We ran PET-OMAD-S (machine-learned potential) on CdHg2Zn2Te5 (space group I-4m2) and found that its bulk modulus B_0 is 43 GPa.
When Y2CoInGa (space group Cm) is calculated with PET-OMat-S (machine-learned potential), the bulk modulus B_0 is 67 GPa.